## Ca3LaP3 in P213, cubic
r2SCAN meta-GGA results
mean Bader basin volume (Ca): 14.3 Å³
mean Bader basin volume (La): 22.6 Å³
mean Bader basin volume (P): 35.8 Å³

## TaNb2W in P4/mmm, tetragonal
r2SCAN meta-GGA results
reflectance (450 nm): 53 %
reflectance (550 nm): 54 %
reflectance (633 nm): 54 %
reflectance (650 nm): 54 %

## InMo3Te3 in P63/m
HSE06 hybrid DFT results
calculated band gap: 0.0 eV
experiment: band gap 0 eV (a metal, no gap)

## ordered Sr0.5Ca0.5CO3 in Pmc21, orthorhombic
r2SCAN meta-GGA results
bulk over shear modulus: 2.50
longitudinal sound speed: 5.92 km/s
transverse sound speed: 3.03 km/s
mean sound speed: 3.39 km/s
Debye temperature: 437 K
minimum lattice thermal conductivity: 1.2 W/(m K)

## Ba3Ga2(HPO3)6 in R-3, rhombohedral
r²SCAN shifted to the HSE06 gap results
refractive index at 589 nm (across c): 1.67
refractive index at 589 nm (along c): 1.66

## CsRbAuP in P21/m, monoclinic
r²SCAN + SOC results
valence spin splitting: 0.00 meV
valence spin splitting coefficient α: 0.00 eV Å
conduction spin splitting: 0.00 meV
conduction spin splitting coefficient α: 0.00 eV Å

## Ta2Te2Se in C2/m, monoclinic
HSE06 hybrid DFT results
calculated band gap with spin-orbit coupling: 0.00 eV

## CaCo2SiB in I4mm
r2SCAN meta-GGA results
resistivity times mean free path along worst axis: 17.2 ×10⁻¹⁶ Ω m²